Compound & System & Functional & Remark & Maximum Cl-Si bond length within the adsorbate [Å] & Si-Si bond length of the adsorbed species [Å] \\
\hline
Si$_{2}$Cl$_{6}$ on diazabutadiene-precovered (0.7 iPr-dad nm⁻²) Si-terminated CoSi$_{2}$(111) & 1.49 nm² cell, iPr-dad: 1,4-diisopropyl-1,4-diazabutadiene & rev-vdW-DF2 & - & 2.06 & 2.34 \\
Si$_{2}$Cl$_{6}$ on the N(CH$_{3}$)$_{2}$-modified NbSi$_{2}$(10$\bar{1}$2) slab (silicon termination, initial N(CH$_{3}$)$_{2}$ surface density 3.3 per nm²) & surface cell area 1.53 nm² & rev-vdW-DF2 & an adsorbed state may be short-lived & 2.06 & 2.35 \\